{"formula": "AgY5", "sg": "P4/mmm", "xc": "r²SCAN", "ΔHf [eV per atom]": -0.06}
{"formula": "Mg4Ca3Si4", "sg": "Immm", "xc": "r²SCAN", "calculated energy band gap [eV]": 0.00}
{"formula": "α-Zn3(PO4)2", "sg": "C2/c", "xc": "r²SCAN", "EFG Vzz (P) [×10²¹ V/m²]": 1.96, "asymmetry parameter of the electric field gradient at P": 0.83}
{"formula": "BaTiO3", "sg": "P-3m1", "xc": "r²SCAN", "per-atom electron population of the occupied Ba(5p) states": 5.9, "centre of gravity of the occupied Ba 5p states with respect to the top of the valence band [eV]": -10.40, "per-atom electron population of the occupied Ti(3d) states": 2.0, "centre of gravity of the occupied Ti 3d states with respect to the top of the valence band [eV]": -3.09, "per-atom electron population of the occupied O(2p) states": 5.1, "centre of gravity of the occupied O 2p states with respect to the top of the valence band [eV]": -2.08}
{"formula": "AlGa4Cu3Ca2", "sg": "P-4m2", "xc": "r²SCAN", "remark": "metallic, and in good metals electrons carry most of the heat", "ratio of bulk to shear moduli (K/G)": 2.10, "speed of sound (longitudinal) [km/s]": 4.87, "transverse sound velocity [km/s]": 2.63, "average sound speed v_avg [km/s]": 2.93, "Debye temperature (ΘD) [K]": 334, "minimum lattice thermal conductivity [W/m-K]": 0.82}
{"formula": "In3Ni2Sr3", "sg": "C2/m", "xc": "r²SCAN", "density of electronic states at εF [per eV per atom]": 0.48}
{"formula": "SnPd7As2", "sg": "I4/mmm", "xc": "r²SCAN", "Fermi-level density of states g(EF) in the presence of SOC [per eV per atom]": 0.53}
{"formula": "C10H12Br4O", "sg": "P21", "xc": "r2SCAN+rVV10", "electron effective mass along b [m0]": 0.87}